Calculated properties

[r²SCAN] MoNi6Pt in Fmmm: shear elastic modulus = 91.5 GPa, tensile modulus = 244 GPa, Poisson's ratio = 0.33, theoretical density = 11.4 g/cc, K = 245 GPa, universal anisotropy index A^U = 1.3
[r²SCAN] Sc2Mg3Ag3 in R3m: shear elastic modulus = 27.6 GPa, tensile modulus = 73.0 GPa, Poisson's ratio = 0.32, theoretical density = 5.16 g/cc, K = 68.9 GPa, universal anisotropy index A^U = 2.2